DFT results

LAK on r2SCAN geometries run on am-Ga₂O₃, O atom (bonded to 3 Ga at 1.82 to 1.89 Å), pristine, quenched model 8 (remark: such values missed their lab check; a learned potential made the glass) finished: ¹⁷O C_Q = 4.56 MHz
DFT (r2SCAN) run on amorphous mixed oxide of indium, gallium and zinc in the atomic proportions 3:2:1, O atom (bonded to 3 Ga; to 1 In and 2 Ga without the defect; 1.95 Å from the defect) at interstitial H (charge -1; as a hydroxyl; nearest metals Ga at 2.4 Å, Ga at 2.5 Å, In at 2.6 Å, In at 2.9 Å and Ga at 3.3 Å) (remark: such values missed their lab check; a learned potential made the glass; metals trap two of the electrons, and in HSE06 such forms are almost never as stable as charge +1) finished: ¹⁷O C_Q = 3.78 MHz, quadrupolar asymmetry parameter ηQ = 0.71
HSE06 on r2SCAN geometries run on amorphous mixed oxide of indium, gallium and zinc in the atomic proportions 2:1:2, O atom (bonded to 2 In and 2 Ga; 3.90 Å from the defect) at an O vacancy holding two H (charge +2; as one H on metal and a hydroxyl; the missing O was bonded to 2 In and 1 Zn; nearest metals In at 1.8 Å, Zn at 2.5 Å, Zn at 2.7 Å, In at 2.8 Å and Zn at 3.2 Å) (remark: such values missed their lab check; a learned potential made the glass; the structure isn't a minimum in HSE06; includes a lasting rearrangement of the glass; the sign means little, as η is near 1) finished: ¹⁷O C_Q = -1.47 MHz
HSE06 on r2SCAN geometries run on amorphous oxide of In and Ga in the atomic ratio 2:1, O atom (bonded to 3 In; to 4 In without the defect; 3.14 Å from the defect) at an O vacancy (charge 0; the missing O was bonded to 2 In and 1 Ga; nearest metals In at 1.7 Å, In at 1.9 Å, Ga at 2.0 Å, In at 3.6 Å and In at 3.8 Å) (remark: such values missed their lab check; a learned potential made the glass) finished: ¹⁷O C_Q = -1.94 MHz